compound & symmetry & case & theory & remark & result \\
\hline
α-quartz SiO2 & - & C at the O position paired with an interstitial Cu atom, M_tot = 1 μ_B at q = -2, M_tot = 0 μ_B at q = -3, metastable state at q = -3 & DD-r2SCAN & one charge is never the lowest (negative U); an unsure charge correction; such values missed their lab check & vertical photoionization energy for electron emission from charge state -3 3.19 eV; Eem^vert (h⁺ capture, initial q = -3) 7.39 eV \\
cubic Y2O3 & #206 & Sb at the Y position, Y site, CN = 6 (O), d_avg = 2.28 Å, M = 0 μB (q = 0), 1 μB (q = -1), metastable at q = 0 & HISS & one charge is never the lowest (negative U); such values missed their lab check & vertical photoionization energy for electron emission from charge state -1 3.30 eV \\
hexagonal La2O3 & P-3m1 & Sn on La's site, net spin 0 μB at charge -1 and 1 μB at charge -2, in a metastable form at charge -1 & DFT (r2SCAN) & one charge is never the lowest (negative U); one charge would lose its carrier to a band; such energies were too low in their lab check & vertical photoionization energy for electron emission from charge state -2 1.74 eV \\
ZrHfO4 & #7 & N at the O position, at an O site coordinated by 2 Hf and 2 Zr (mean distance 2.19 Å), magnetic moment 0 μB in charge state +5 and 1 μB in charge state +4, metastable configuration in charge state +5 & DD-r2SCAN & it has rearranged away from the named sites; a lower electronic state was found; one charge is never the lowest (negative U); an unsure charge correction; a lower structure may be missing; the host also self-traps holes; such values missed their lab check & optical ionization energy (vertical) for hole detrapping from charge +5 1.99 eV \\
diamond cubic Si & Fd-3m & Bi on Si's site next to Te on Si's site, net spin 0 μB at charge +1 and 1 μB at charge 0 & DFT (r2SCAN) & it has rearranged away from the named sites; depends on the cell's size; such energies were too low in their lab check & vertical photoionization energy for electron emission from charge state 0 0.10 eV; Eem^vert (h⁺ capture, initial q = 0) 0.67 eV; optical ionization energy (vertical) for hole detrapping from charge +1 0.73 eV \\
ZnGaInO4 & #10 & interstitial F atom paired with an interstitial F atom, cation-ordered structure, total magnetic moment 1 μB for q = -1 and 0 μB for q = -2, metastable configuration at q = -2 & hybrid DFT (HSE06) & one charge is never the lowest (negative U); such energies were too low in their lab check & vertical photoionization energy for electron emission from charge state -2 2.23 eV; Eem^vert (h⁺ capture, initial q = -2) 0.79 eV \\
β-Si3N4 & - & Ti at the Si position paired with an interstitial H atom, M_tot = 1 μ_B at q = 0, M_tot = 0 μ_B at q = -1, metastable state at q = 0 & HISS & a lower electronic state was found; such values missed their lab check & vertical photoionization energy for electron emission from charge state -1 6.23 eV; Eem^vert (h⁺ capture, initial q = -1) 0.39 eV \\
rutile TiO2 & P42/mnm & Ni on Ti's site, net spin 1 μB at charge +1 and 0 μB at charge 0 & hybrid DFT (HSE06) & one charge is never the lowest (negative U); the spin is unsure; the same atoms are lower as another defect; depends on the cell's size; the host also self-traps holes; such energies were too low in their lab check & optical ionization energy (vertical) for hole detrapping from charge +1 1.46 eV \\
diamond-cubic Ge & - & Al substitutional paired with a N substitutional, spin state with total moment 0 μB for defect charge 0 and 1 μB for defect charge -1 & hybrid DFT (HSE06) & one charge is never the lowest (negative U); such energies were too low in their lab check & vertical photoionization energy for electron emission from charge state -1 0.76 eV \\